[r2SCAN+D3(BJ)] Hf3Ti2Se10 (space group C2/m), sheet, 2 layers: cleavage energy = 0.38 J/m2
[r2SCAN] tetragonal MnAu5Cu (space group P4/mmm), V_Mn^{0} center, 28-atom cell, from the pure elements (remark: doubtful: it includes the strain energy of another functional's geometry): formation energy = 0.92 eV
[r2SCAN] (11-20)-oriented rhombohedral Hg4ZnSe2Te3 surface (space group R3m), 4.4 Å film: electron affinity = 3.77 eV
[rVV10] ZrNbSe4 (space group P2/m), sheet, 2 layers: work function = 5.22 eV
[SevenNet-0 (machine-learned potential)] Ba2ScBiO6 (space group Fm-3m), Hf substituting for Bi, 1 in 4: substitution energy = -7.05 eV
[r2SCAN+D3(BJ)-ATM] orthorhombic Ti3AlC (space group Cmcm), Si_C center, 1 in 6: substitution energy = 2.77 eV
[MS1] (100)-oriented orthorhombic Al2PAs surface (space group Pmn21), 9.8 Å film (remark: doubtful: it includes the strain energy of another functional's geometry): surface energy = 0.84 J/m2
[HISS] monoclinic Ni6CuAgSnPb11 (space group Pm): density of states within about 0.4 eV of the Fermi level = 0.366 states/eV per atom, energy of mixing from Ni6Cu2SnPb11 and Ni6Ag2SnPb11 in the Pm structure = 2.580 meV/atom
[HLE17] monoclinic MgZnSSe (space group Pm), Ga_Zn center (next to 1 S and 3 Se), 12.5% Ga: net spin moment of the cell = 0.991 μB, largest spin moment on one atom = 0.312 μB
[HSE06] rhombohedral Ca4Au3Bi (space group R-3m): volume = 26.4 Å³/atom
[r2SCAN] monoclinic Ti3CuGa3 (space group C2/m), V_Ga^{0} center (next to 4 Ga and 7 Ti), 42-atom cell: density of states within about 0.4 eV of the Fermi level = 0.719 states/eV per atom
[vdW-DF-C09] PbAl2TiO6 (space group C2/c): theoretical smallest direct gap = 3.500 eV
[WC] tetragonal strontium zirconium oxide: theoretical band gap = 3.64 eV
[r2SCAN+D3(BJ)-ATM] monoclinic Ga2AlB5N8 (space group Pm), V_N^{0} center (site 5 of 8), 32-atom cell (remark: doubtful): net spin moment of the cell = 0.125 μB, largest spin moment on one atom = 0.037 μB
[r2SCAN] trigonal YSc3In2N6 (space group P3m1), Y_In^{0} center (site 1 of 2), 48-atom cell, from the pure elements: formation energy = -3.95 eV
[r2SCAN] tetragonal HfCoGe (space group P4/nmm), V_Co^{0} center, 24-atom cell: density of states within about 0.4 eV of the Fermi level = 0.593 states/eV per atom